| crystal | space group | method | remark | E − E(P-421m ordering) [meV/atom] |
|---|---|---|---|---|
| ordered Ge0.5Si0.5O2 | No. 71 | PBE | doubtful: it includes the strain energy of another functional's geometry | 2.369 |